compound & space group & system & theory & remark & result \\
\hline
2H-WS2 & P63/mmc & C on S's site next to interstitial H, 2H polytype, at the measured lattice, charge -1, C3v symmetry, local vibrational mode: the highest of 4, mainly a stretch of C-H & r2SCAN & - & isotope shift of the harmonic wavenumber (D in place of the defect's H) -818.8 cm-1; harmonic H/D wavenumber ratio (D in place of the defect's H) 1.359; isotope shift of the harmonic wavenumber (¹³C in place of ¹²C at the defect's C) -9.5 cm-1 \\
addition of neutral HNO$_{2}$ to [Hf(OH)$_{4}$(H$_{2}$O)$_{2}$] yielding [Hf(NO$_{2}$)(OH)$_{3}$(H$_{2}$O)$_{3}$] in aqueous medium & - & ligand, in any protonation state: nitrite & r²SCAN-D4/SMD//B3LYP-D4 with 12 explicit outer waters & not checked against measurements, and ωB97M-V/SMD's mean absolute error on binding constants is 1.8 log units & log10 of the equilibrium constant at 25 °C 1.9 \\
amorphous Si3N4 with 4.3 NH2 and 4.3 NH per nm² & - & (cyclopentadienyl)tris(dimethylamido)hafnium adsorbed on a full inhibitor layer of pivalic acid (bound by tBuCOOH + NH2* → C5H9O2* + NH3; 3.4 per nm²), 1.16 nm² cell, gas at 10 Pa & transition-state theory on ωB97M-V//r²SCAN+rVV10 & not checked against measurements; one patch of a glass that a learned potential made; the slab has a lower form; with estimated vibrations & log10 of the equilibrium fractional coverage by the intact molecule, ignoring reactions (250 °C) -7.7 \\
phosphosilicate glass (P/Si molar ratio 0.125, simulated as Si$_{32}$P$_{4}$O$_{74}$) & - & one Kr atom, at one cell's lowest site, centred 3.08 Å from the nearest atom of the undisturbed glass, closest contact Kr to O 3.18 Å & PBE0-D3(BJ) on r²SCAN+rVV10 geometries & not checked against measurements; the glass is a bond-switching model & solution energy (from the free gas, negative if bound) -0.22 eV \\
cubic ruthenium aluminide (RuAl) & Pm$\bar{3}$m, No. 221 & (501)-oriented surface, unreconstructed, vicinal to Al-ended (100), second lowest-energy edge termination in PBEsol at midway chemical potentials, whose least coordinated atom is Al with 8 neighbours, with 0.5 fewer Al atoms per period than the crystal and its terraces would have & r²SCAN+rVV10 on rescaled PBEsol geometries & not checked against measurements & surface energy (chemical potentials midway between the pure elements' limits) 1.92 J/m2 \\
the second transition state in the aqueous cleavage of the Si-Ge bond of Si(SiH3)2(OH)-GeH3 (a cluster model of SiGe) by HF & - & 3 further explicit waters, etchant at 1 mol/L, associative path; at this point: Si-Ge breaks & B3LYP-D4/C-PCM & - & Si-Ge distance (bond to the leaving group) 3.578 Å; magnitude of the imaginary frequency 42 cm-1 \\
single N-for-O substitution in an amorphous oxide with cation composition In:Ga:Zn = 4:1:1 & - & charge -1, as a nitride ion, with N bonded to In at 2.08 Å, In at 2.10 Å, In at 2.11 Å, In at 2.13 Å & r2SCAN & a learned potential made the glass & highest harmonic wavenumber of the defect's atoms, with the host held 671 cm-1; Bader charge of that N -1.52 e \\
reaction Mo(PhEt)2(g) → Mo(s) + 2 cyclo[C(CHCH2)CHCHCHCHCH](g) + 2 H2(g) & - & PhEt: ethylbenzene & optB88-vdW//rev-vdW-DF2 & this method missed its lab check, putting depositions too far uphill & electronic reaction energy 1.30 eV; reaction free energy with each gas at 1 bar (200 °C) -1.40 eV; reaction free energy with each gas at 1 bar (300 °C) -1.87 eV; reaction free energy with each gas at 1 bar (400 °C) -2.35 eV \\
CH$_{3}$CH$_{2}$CH$_{2}$CH$_{2}$(ads) → CH$_{3}$CH$_{2}$CH$_{2}$CH(ads) + H(ads) on Al-terminated Al$_{3}$Ti(110) & - & - & harmonic transition-state theory on rev-vdW-DF2 & this method missed its lab check on barriers & log10 of the forward rate constant in s⁻¹ (200 °C) 3.3; log10 of the forward rate constant in s⁻¹ (300 °C) 4.9; log10 of the forward rate constant in s⁻¹ (400 °C) 6.1; log10 of the backward rate constant in s⁻¹ (300 °C, per site at unit coverages) 6.4 \\
N on O's site in amorphous Ga-Zn oxide (Ga:Zn = 1:5) & - & at an O site originally bonded to Zn at 1.93 Å, Zn at 1.95 Å, Zn at 1.95 Å, Zn at 2.02 Å, Fermi level at the conduction band minimum, against ½N2 and ½O2 & r2SCAN & a learned potential made the glass; not checked against measurements, and a related check on crystals missed; one site in one model; the holes would rather be in the valence band & formation energy (charge +1) 5.94 eV \\
the reaction Rh(EtCp)* → Rh* + (EtCp)* on Rh(111) & - & - & optB88-vdW//rev-vdW-DF2 & this method puts whole depositions too far uphill & reaction energy (each species adsorbed separately) 0.25 eV \\
one Ir atom on a free-standing h-BN sheet, one layer thick, with a 21.8° grain boundary built from 5-7 dislocation cores with N-N bonds & - & at the transition state for passing through & r²SCAN+rVV10 & the highest hop lies on one face, not in the crossing & height above the sheet's mid-plane 1.89 Å; Bader charge of Ir 0.13 e; Hirshfeld moment of Ir 0.66 μB; net spin moment 1 μB; shortest Ir-N distance 1.97 Å; shortest Ir-B distance 2.35 Å \\